First-principles data

At the r²SCAN level, ErPt2Si2 (P4/nmm, No. 129) shows a spectral extent of optical hyperbolicity of 0.00 eV and an avg. Im ε_inter for λ from 800 to 2500 nm of 21.

At the r²SCAN level, As2GaPd7Te2 (I4/mmm, No. 139) shows a spectral extent of optical hyperbolicity of 0.30 eV and an avg. Im ε_inter for λ from 800 to 2500 nm of 42.

At the r²SCAN level, AgRh4Sb3Sr2 (P-4m2, No. 115) shows a spectral extent of optical hyperbolicity of 0.00 eV and an avg. Im ε_inter for λ from 800 to 2500 nm of 31.

According to r²SCAN, NdMgPt (P-62m) has a spectral extent of optical hyperbolicity of 0.00 eV and an avg. Im ε_inter for λ from 800 to 2500 nm of 39.

At the r²SCAN level, BaNi2Zn (R-3m) shows a spectral extent of optical hyperbolicity of 0.07 eV and an avg. Im ε_inter for λ from 800 to 2500 nm of 18.

At the r²SCAN level, Ga2LaRh3 (P6/mmm, No. 191) shows a spectral extent of optical hyperbolicity of 0.00 eV and an avg. Im ε_inter for λ from 800 to 2500 nm of 33.

At the r²SCAN level, GaPd3Sn (P21/m, No. 11) shows a spectral extent of optical hyperbolicity of 0.00 eV and an avg. Im ε_inter for λ from 800 to 2500 nm of 37.

At the r²SCAN level, S3ScZr (P-6c2, No. 188) shows a spectral extent of optical hyperbolicity of 0.73 eV and an avg. Im ε_inter for λ from 800 to 2500 nm of 2.9.